DFT results

We ran r2SCAN meta-GGA on CuSeO4 [C2/c] (at 600 K) and found that its intragrain lattice thermal conductivity along a for a grain size of 100 nm is 3.2 W/(m K), its intragrain lattice thermal conductivity along b for a grain size of 100 nm is 1.1 W/(m K) and its κ_L ∥ c (within one 100 nm grain) is 2.5 W/(m K).
We ran r²SCAN+rVV10 on CoGeTe3 [R-3] (at 300 K) and found that its intragrain lattice thermal conductivity along a for a grain size of 100 nm is 6.4 W/(m K), its intragrain lattice thermal conductivity along b for a grain size of 100 nm is 6.4 W/(m K) and its κ_L ∥ c (within one 100 nm grain) is 0.61 W/(m K).
We ran r²SCAN+U on NiMn2Ti3P6O24 [R3] (at 300 K) and found that its intragrain lattice thermal conductivity along a for a grain size of 100 nm is 1.9 W/(m K), its intragrain lattice thermal conductivity along b for a grain size of 100 nm is 1.9 W/(m K) and its κ_L ∥ c (within one 100 nm grain) is 1.7 W/(m K).
We ran r2SCAN meta-GGA on Eu2CN2Cl2 [C2/m] (at 300 K) and found that its intragrain lattice thermal conductivity along a for a grain size of 100 nm is 2.9 W/(m K), its intragrain lattice thermal conductivity along b for a grain size of 100 nm is 2.7 W/(m K) and its κ_L ∥ c (within one 100 nm grain) is 1.9 W/(m K).
When AlK3Cs6Sb4 [P63/mmc] (at 300 K) is calculated with r²SCAN+rVV10, the intragrain lattice thermal conductivity along a for a grain size of 100 nm is 0.45 W/(m K), the intragrain lattice thermal conductivity along b for a grain size of 100 nm is 0.45 W/(m K) and the κ_L ∥ c (within one 100 nm grain) is 0.37 W/(m K).
When hexagonal ZnLiSb (at 300 K) is calculated with r2SCAN meta-GGA, the intragrain lattice thermal conductivity along a for a grain size of 100 nm is 1.6 W/(m K), the intragrain lattice thermal conductivity along b for a grain size of 100 nm is 1.6 W/(m K) and the κ_L ∥ c (within one 100 nm grain) is 1.9 W/(m K).
When AgCuAl2Te4 [I-4] (at 600 K) is calculated with r²SCAN+rVV10, the intragrain lattice thermal conductivity along a for a grain size of 100 nm is 1.1 W/(m K), the intragrain lattice thermal conductivity along b for a grain size of 100 nm is 1.1 W/(m K) and the κ_L ∥ c (within one 100 nm grain) is 0.92 W/(m K).
When PdTa2Se2S4 [C2/m] (at 300 K) is calculated with r²SCAN+rVV10, the intragrain lattice thermal conductivity along a for a grain size of 100 nm is 0.97 W/(m K), the intragrain lattice thermal conductivity along b for a grain size of 100 nm is 17 W/(m K) and the κ_L ∥ c (within one 100 nm grain) is 4.5 W/(m K).
We ran r2SCAN meta-GGA on A-type Eu2O3 [P-3m1] (at 300 K) and found that its intragrain lattice thermal conductivity along a for a grain size of 100 nm is 4.7 W/(m K), its intragrain lattice thermal conductivity along b for a grain size of 100 nm is 4.7 W/(m K) and its κ_L ∥ c (within one 100 nm grain) is 4.5 W/(m K).
When SmNaS2 [R-3m] (at 300 K) is calculated with r2SCAN meta-GGA, the intragrain lattice thermal conductivity along a for a grain size of 100 nm is 3.5 W/(m K), the intragrain lattice thermal conductivity along b for a grain size of 100 nm is 3.5 W/(m K) and the κ_L ∥ c (within one 100 nm grain) is 1.0 W/(m K).
When La2ZnS4 [Pnma] (at 300 K) is calculated with r²SCAN+rVV10, the intragrain lattice thermal conductivity along a for a grain size of 100 nm is 1.0 W/(m K), the intragrain lattice thermal conductivity along b for a grain size of 100 nm is 1.8 W/(m K) and the κ_L ∥ c (within one 100 nm grain) is 1.4 W/(m K).
When maleevite (BaSi2B2O8) (at 600 K) is calculated with r2SCAN meta-GGA, the intragrain lattice thermal conductivity along a for a grain size of 100 nm is 1.9 W/(m K), the intragrain lattice thermal conductivity along b for a grain size of 100 nm is 3.0 W/(m K) and the κ_L ∥ c (within one 100 nm grain) is 2.2 W/(m K).